DFT results

Compound & Case & Functional & Remark & Core-level Cl 2p3/2 binding-energy shift (relative to Cl bonded to Al in gaseous aluminium monochloride) [eV] & Initial-state part of the Cl 2p3/2 shift (relative to Cl bonded to Al in gaseous aluminium monochloride) [eV] & Final-state (screening) part of the Cl 2p3/2 shift (relative to Cl bonded to Al in gaseous aluminium monochloride) [eV] \\
\hline
α-cristobalite SiO$_{2}$(101) surface with 4.9 single silanol groups per nm² & Cl atom (bonded to Al; accepting an H bond from O) of intact adsorbed AlCl, adsorbed at an areal density of 0.61/nm² & r²SCAN ΔSCF on r²SCAN+rVV10 geometries & not checked against measurements; at best metastable, as a reacted form is lower & -1.33 & -0.49 & -0.84 \\